Calculated properties

Crystal	Symmetry	System	Theory	Remark	Result
PbCdS2O6	#6	(001) biaxial strain, ε = +0.75%	PET-OMAD-S (machine-learned potential)	-	total energy per atom referenced to zero strain 0.402 meV per atom; average in-plane stress (tensile positive) 0.619 GPa
elpasolite Cs2KInF6	Fm-3m	+4.5% shear strain between [110] and [001]	PBEsol	-	total energy per atom referenced to zero strain 1.473 meV per atom; shearing stress 0.526 GPa
Cd2SSe	P-4m2	-3.6% biaxial strain in the (001) plane, other dimensions held	PET-OMAD-S (machine-learned potential)	-	total energy per atom referenced to zero strain 27.17 meV per atom; average in-plane stress (tensile positive) -4.970 GPa
InAlO3	#155	+1.5% [0001] uniaxial strain	optB88-vdW	-	total energy per atom referenced to zero strain 1.816 meV per atom; uniaxial normal stress (compression negative) 3.540 GPa
elemental selenium (Se)	#152	(0001) biaxial strain, ε = -0.75%	PBE+D3	-	total energy per atom referenced to zero strain 0.588 meV per atom; average in-plane stress (tensile positive) -0.186 GPa
Sc2HfO5	#36	-3.6% [100] uniaxial strain	PBEsol	-	total energy per atom referenced to zero strain 11.35 meV per atom; uniaxial normal stress (compression negative) -7.363 GPa
CoNi2Si6	#71	-1.5% [100] uniaxial strain	MACE-MPA-0 (machine-learned potential)	-	total energy per atom referenced to zero strain 1.622 meV per atom; uniaxial normal stress (compression negative) -2.595 GPa
lutetium(III) fluoride (LuF3)	#164	shear strain of +3% between the [1-100] and [11-20] directions	PET-MAD-S 1.6 (machine-learned potential)	-	total energy per atom referenced to zero strain 2.137 meV per atom; shearing stress 1.695 GPa
MoS2	-	sheet, +1% uniaxial strain along a shortest lattice vector	MACE-MPA-0 (machine-learned potential)	-	total energy per atom referenced to zero strain 1.324 meV per atom; 2D uniaxial stress σ (positive in tension) 1.410 N/m
HfZrTi2O8	#8	-2% [010] uniaxial strain	PBEsol	-	total energy per atom referenced to zero strain 3.431 meV per atom; uniaxial normal stress (compression negative) -4.099 GPa
GaAlAsSb	#156	-1.6% [0001] uniaxial strain	LDA	-	total energy per atom referenced to zero strain 2.539 meV per atom; uniaxial normal stress (compression negative) -2.053 GPa
L12 Ni3Pt	-	(001) biaxial strain, ε = +1.5%	MEAM (force field)	-	total energy per atom referenced to zero strain 4.166 meV per atom; average in-plane stress (tensile positive) 3.651 GPa
GaBNAs	P-6m2	+1% uniaxial strain along [11-20]	PBE+D3(BJ)	-	total energy per atom referenced to zero strain 1.614 meV per atom; uniaxial normal stress (compression negative) 3.255 GPa
WN	P63mc	-1% uniaxial strain along [0001]	PET-OMat-S (machine-learned potential)	-	total energy per atom referenced to zero strain 0.839 meV per atom; uniaxial normal stress (compression negative) -3.237 GPa
Bi2Se	#164	(10-10) biaxial strain, ε = +2%	GFN1-xTB (tight binding)	doubtful: the cells may differ in a second way, such as a distortion that only some of them made, so their differences needn't come from the stated change	total energy per atom referenced to zero strain -17.41 meV per atom; average in-plane stress (tensile positive) 1.396 GPa
Bi2FeAlO6	R3	+2.25% shear strain between [1-100] and [0001]	MACE-MPA-0+D3(BJ) (machine-learned potential)	-	total energy per atom referenced to zero strain 0.934 meV per atom; shearing stress 1.097 GPa
HfCo6Ge6	P6/mmm	-2.4% biaxial strain in the (0001) plane	PBEsol	doubtful	total energy per atom referenced to zero strain 18.71 meV per atom
RbOs2O6	#227	-3% [001] uniaxial strain	PET-MAD-S 1.6 (machine-learned potential)	-	total energy per atom referenced to zero strain 6.937 meV per atom; uniaxial normal stress (compression negative) -5.195 GPa
ScLuO3	#156	(0001) biaxial strain, ε = +2.4%	LDA	-	total energy per atom referenced to zero strain 12.35 meV per atom; average in-plane stress (tensile positive) 7.104 GPa
scandium orthoaluminate (ScAlO3)	#155	(11-20) biaxial strain, ε = -0.75%	rigid-ion Morse (force field)	-	total energy per atom referenced to zero strain 1.437 meV per atom; average in-plane stress (tensile positive) -3.051 GPa
wurtzite InSb	P63mc	-2% biaxial strain in the (0001) plane	PBEsol	-	total energy per atom referenced to zero strain 9.115 meV per atom; average in-plane stress (tensile positive) -1.992 GPa
Pb2SSe	#123	(001) biaxial strain, ε = +2.4%	PBEsol	-	total energy per atom referenced to zero strain 13.05 meV per atom; average in-plane stress (tensile positive) 3.126 GPa
4H-stannic sulfide	#186	(0001) biaxial strain, ε = +0.8%	PBE+D3(BJ)	-	total energy per atom referenced to zero strain 1.308 meV per atom; average in-plane stress (tensile positive) 1.141 GPa
Fe4PtNi5	#10	(100) biaxial strain, ε = -3%	EAM (force field)	-	total energy per atom referenced to zero strain 21.39 meV per atom; average in-plane stress (tensile positive) -10.33 GPa
GaAlN2	#156	+2% [1-100] uniaxial strain	PET-MAD-S 1.6 (machine-learned potential)	-	total energy per atom referenced to zero strain 4.009 meV per atom; uniaxial normal stress (compression negative) 6.048 GPa
Pb3SnSe4	#123	+2.4% uniaxial deformation along [110], cell otherwise fixed	GFN1-xTB (tight binding)	-	total energy per atom referenced to zero strain 12.23 meV per atom; uniaxial normal stress (compression negative) 6.263 GPa
α-quartz SiO2	P3221	-2.4% biaxial strain in the (0001) plane	PET-MAD-S 1.6 (machine-learned potential)	-	total energy per atom referenced to zero strain 4.239 meV per atom; average in-plane stress (tensile positive) -2.312 GPa
W2ReO9	#164	under biaxial strain of +2.4% in the (0001) plane, other dimensions fixed	PET-MAD-S 1.6 (machine-learned potential)	-	total energy per atom referenced to zero strain 23.46 meV per atom; average in-plane stress (tensile positive) 11.06 GPa
Co6PtNi	#187	+1.6% uniaxial deformation along [0001], cell otherwise fixed	EAM (force field)	-	total energy per atom referenced to zero strain 3.135 meV per atom; uniaxial normal stress (compression negative) 5.387 GPa
Fe3CoNi8	#47	under biaxial strain of -3.6% in the (001) plane, other dimensions fixed	MEAM (force field)	-	total energy per atom referenced to zero strain 43.04 meV per atom; average in-plane stress (tensile positive) -18.66 GPa
In3GaSe4	P3m1	+2% uniaxial strain along [11-20]	PBE+D3(BJ)	-	total energy per atom referenced to zero strain 1.821 meV per atom; uniaxial normal stress (compression negative) 1.136 GPa
WIn2B2	#44	shear strain of +3.38% between the [100] and [010] directions	PET-OMat-S (machine-learned potential)	-	total energy per atom referenced to zero strain 0.987 meV per atom; shearing stress 0.662 GPa